Calculated properties

amorphous InGaZnO<sub>4</sub> (a-InGaZnO<sub>4</sub>), Ga atom (bonded to 4 O; 2.35 Å from the defect) at interstitial H (charge +1; as a hydroxyl; nearest metals Ga at 2.4 Å, Zn at 2.5 Å, In at 2.7 Å, Ga at 2.8 Å and In at 3.1 Å) by LAK on r2SCAN geometries (remark: such values missed their lab check; a learned potential made the glass) → ⁷¹Ga quadrupole coupling C_Q (eQV_zz/h) 22.4 MHz